compound, system, method, remark, result
otherwise H-passivated (110) surface of Si, "band of the rock of SiH2 bonded to Cl and Ge (one mode per cell) at the reacting site before the step SiH2Cl* → SiH* + HCl(g) (at two bonded surface atoms (Ge-SiH2Cl and Ge-H)), cell area 1.3 nm²", DFT (PBEsol), not checked against measurements, infrared intensity per cell for polarization perpendicular to the surface 0.3 km/mol
α-cristobalite SiO2(101) slab bearing 4.9 single silanols (≡Si-OH) per square nanometer of surface, "band of the torsion of OH bonded to Si (mixed with the N-C stretch of CH3 bonded to N; rock of CH3 bonded to C; one mode per cell) at the reacting site after the step O-H* + Hf(NEtMe)4 → O-Hf(NEtMe)3* + HNEtMe, cell area 1.6 nm²", r2SCAN+rVV10, not checked against measurements; the product may have lower forms, infrared intensity per cell for polarization perpendicular to the surface 3.7 km/mol
(0001) face of beta-Si3N4 carrying 6.0 NH2 sites and 6.0 NH sites per nm², "band of the antisymmetric Si-N stretch of N bonded to Hf and two Si (one mode per cell) at the reacting site before the step N-HfCl3* + NH3 → N-HfCl2(NH2)* + HCl (earlier: HfCl4 binds at N-H and loses Cl as HCl), cell area 1.5 nm²", DFT (PBEsol), "not checked against measurements; rough, from few k-points", per-cell infrared absorption intensity summed over x and y in the surface plane 720 km/mol